Crystal; Space group; Case; Method; Near-Fermi-level density of states (DOS, window half-width ≈ 0.4 eV) [states/eV per atom]
Ca2TiPt3Si4; P-4m2, tetragonal; neutral V_Si center (site 2 of 3), 40-atom cell; r2SCAN; 0.477